Simulation summary

With WC, we obtain for Mg2Pb3 [R-3m] (under +3.6% shear between [0001] and [11-20]) (remark: doubtful) a density of states within about 0.2 eV of the Fermi energy of 0.489 states/eV per atom.

With HSEsol, we obtain for Nb2TiNi [P4mm] a density of states within about 0.2 eV of the Fermi energy of 0.570 states/eV per atom.

With HSE06 hybrid DFT, we obtain for Y2ZrP3 [I4/mmm] (-1% biaxial strain in the (001) plane) a density of states within about 0.2 eV of the Fermi energy of 0.224 states/eV per atom, a strain energy of 3.789 meV atom⁻¹ and an average of the two in-plane principal stresses (tension taken as positive) of -2.970 GPa.

Calculations on TaRh5 [Cmmm] with optB88-vdW yield a density of states within about 0.2 eV of the Fermi energy of 0.816 states/eV per atom.